Computed values

| Compound | Symmetry | Case | Theory | Remark | Result |
|---|---|---|---|---|---|
| P21/c monoclinic ZrO2 with cation-site La (12.5%) and anion-site F (6.25%) | - | 0 GPa, Zr28La4O60F4 quasirandom supercell, single configuration | r2SCAN+rVV10 | - | effective CN of La 6.8; average bond length lav of La 2.386 angstrom; effective CN of Zr 6.6; average bond length lav of Zr 2.145 angstrom; effective CN of O 3.3; average bond length lav of O 2.157 angstrom |
| insertion reaction SiH4 + SiH2 → Si2H6 in the gas phase | - | - | PW6B95-D3(BJ)//ωB97X-D3(BJ) | the same calculation in ωB97M-V missed its lab check on activation energies; part of the path wasn't followed, so the barrier may be higher | ΔH‡(298 K) from separated reactants on the singlet surface -44.8 kJ mol⁻¹ |
| gaseous NiI | - | name: nickel monoiodide | r2SCAN-D4//ωB97X-D3(BJ) | not checked against measurements; the double hybrid and the other functionals disagree; a ground state's spin is unsure; probably a little low, as the bonds to iodine come out too short | vertical detachment energy (VDE) of the anion 1.78 eV |
| antipolar orthorhombic (Pbca) HfO2 with Si on 6.25% of the cation sites | - | clamped to the polar phase's (001) plane at -3% biaxial strain, in its own lowest orientation, one quasi-random Hf30Si2O64 cell | r²SCAN | not checked against measurements | relative energy with respect to the ferroelectric Pca2_1 film -18.9 meV per formula unit |
| AlH(EtCp) adsorbed on Al/Ni-terminated NiAl(110) | - | - | r2SCAN+rVV10//rev-vdW-DF2 | the same calculation in rev-vdW-DF2 missed its lab check; some starts fell apart, so it may be short-lived | formation energy E_f with respect to solid aluminum and gaseous CH4 and H2 6.31 eV |
| an adatom of Pd on free-standing monolayer 1T-HfS2 | - | - | HSE | a hybrid suits the metal reservoir poorly; not checked against measurements | neutral defect formation energy referenced to fcc Pd 0.22 eV |
| the intermediate in the aqueous cleavage of the Si-Cl bond of Si(SiH3)3-Cl (a cluster model of silicon after a halogen's etch) by F⁻ | - | 2 further explicit waters, etchant at 1 mol/L, associative path; at this point: adduct | B3LYP-D4/C-PCM | - | length of the Si–Cl bond to the leaving group 2.728 angstrom; new Si–F bond length 1.726 angstrom; angle between the newly bound group and the leaving group at the reaction center 179 degrees |
| gas-phase ligand-exchange reaction Rh(CH2CHCH2)3 + Al(C2H5)3 → Rh(CH2CHCH2)2(C2H5) + Al(CH2CHCH2)(C2H5)2 | - | - | ωB97M-V on a saddle from the learned potential OrbMol-v2 | not checked against measurements; DFT didn't confirm this saddle | TS electronic energy relative to the isolated reactants (singlet surface, step 2 of 2) 29.9 kJ mol⁻¹ |
| In on B's site beside an adatom of H in free-standing monolayer h-BN | - | - | HSE | such sites, shapes and spins missed their lab check | total spin moment, charge state +1 0.0 μ_B; nearest-neighbor In–N distance in charge state +1 1.97 angstrom; Bader partial charge on the In atom, cell charge +1 1.61 e; nearest-neighbor H–N distance in charge state +1 1.02 angstrom; Bader partial charge on the H atom, cell charge +1 0.42 e; total spin moment, charge state 0 1 μ_B |
| Mo | Im-3m | free-standing 3.94 nm thick (100) film, 25 atomic layers | r²SCAN | not checked against measurements | energy ΔE above the bulk crystalline phase (T = 0 K) 0.174 eV per atom; excess energy per unit nominal surface area at 0 K 3.51 J/m² |
| substrate-free ZrO2 film 5 cation layers thick, cut parallel to the (111) plane of the monoclinic P21/c crystal | - | H2O uptake: 2 per 49 Å² per face | r2SCAN+rVV10 | not checked against measurements; sensitive to the arrangement of H | absolute vacuum-level difference between the two surfaces 0.00 eV; ionization energy shift with respect to the bare film (referenced to the bulk band edge, average of both faces) -0.34 eV |
| gas-phase dissociative electron attachment e⁻ + AlCl(NMe2) → AlCl + NMe2⁻ | - | - | B2GP-PLYP-D3(BJ)//ωB97X-D3(BJ) | not checked against measurements | reaction threshold energy from thermochemistry at 0 K 1.50 eV |
| SiI2 adsorbed on Si-terminated PtSi(011) (axes b < a < c) | - | - | optB88-vdW//rev-vdW-DF2 | the same calculation in rev-vdW-DF2 missed its lab check on binding energies | harmonic-oscillator adsorption free energy at 10 Pa, 200 °C -0.95 eV; harmonic-oscillator adsorption free energy at 10 Pa, 300 °C -0.68 eV; harmonic-oscillator adsorption free energy at 10 Pa, 400 °C -0.41 eV |
| amorphous In-Ga-Zn oxide (In:Ga:Zn = 3:1:1) | - | In atom (bonded to 6 O at 2.10 to 2.34 Å), defect-free, quenched sample 3 | LAK on r2SCAN geometries | such values missed their lab check, which had only other elements; a learned potential made the glass; the sign means little, as η is near 1 | ¹¹⁵In NMR quadrupolar coupling parameter C_Q -147 MHz |
| otherwise clean Si(001)-2×1, with its top layer of Ge | - | reaction SnH2* → Sn* + H2(g) (elimination from an adsorbed fragment; the group's H leaves with one of its own H atoms) bridging neighbouring atoms of two dimers in one row (Ge and Ge), 2.36 nm² cell | RPBE//r2SCAN+rVV10 | not checked against measurements; the initial surface has a lower form; the surface rearranged as it relaxed | reaction energy with products at infinite separation -0.47 eV; ΔEr to the adsorbed product state, prior to desorption -0.45 eV |
| α-quartz O2Si | P3221 | iridium-on-silicon substitution, total magnetic moment 2 μB for q = +1 and 3 μB for q = 0, metastable configuration at q = +1 | r²SCAN | such barriers missed their lab check, and real ones can be far lower | nonradiative hole capture barrier in the Marcus approximation, charge state 0 before capture 0.00 eV |